| Crystal | Case | Method | Remark | d$_{TS}$(Ni-O), breaking bond [Å] | Absolute value of the transition-state imaginary frequency, frozen slab [cm-1] | Total net Bader charge of the adsorbed species in the TS geometry [e] | ZPE difference between transition state and initial state [eV] |
|---|---|---|---|---|---|---|---|
| reaction Ni(acac)2* → Ni(acac)* + acac* on Ni/Si-terminated NiSi(111) precovered with 2.6 Si per nm² | 1.54 nm² cell, acac: acetylacetonate | rev-vdW-DF2 | DFT didn't follow the whole path | 2.02 | 46 | -2.14 | 0.00 |